First-principles data

crystal	space group	system	theory	result
Hg (001)	Im-3m	3.8 Å thin film	PBE	computed minimum direct band gap 2.619 eV
LiAg2	P2/m	(001) surface, 20.7 Å film	PBEsol	mean nearest-neighbor separation 2.759 angstrom; distance between the top and bottom atomic planes of the slab 18.61 angstrom; minimum distance between any two atoms 2.719 angstrom
In6Sb3PAs2	P3m1	-	PBE	theoretical density 5.266 g/cm^3; mean nearest-neighbor separation 2.717 angstrom; unit cell dimension a 4.509 angstrom; cell parameter along the c axis 22.12 angstrom; average nearest-neighbor distance around P (CN = 4) 2.671 angstrom; average nearest-neighbor distance around Sb (CN = 4) 2.827 angstrom
GeBi2Te4	R3m	-	r2SCAN+rVV10	hole conductivity effective mass (directional harmonic mean) 0.649 m_e